Within RPBE ΔSCF on r2SCAN+rVV10 geometries, a surface Cu atom (bonded to 9 Cu, and to W of the adsorbate; 0.1 Å below the adsorbate-free surface's top heavy atom) beside reacted WO2Cl2 (split into ClO2W (on Cu) and Cl (on Cu)) on uncovered (111) face of copper (coverage 1.14 per nm²) (remark: its lab check passed, but had no case like this; other products may be lower) is found to have an E$_{B}$(Cu 2p3/2) (E$_{F}$ = 0, calibrated to one experimental line) of 933.10 eV and a copper 2p3/2 core-electron binding energy shift (ΔCEBE) from the same level in the substrate of 0.29 eV.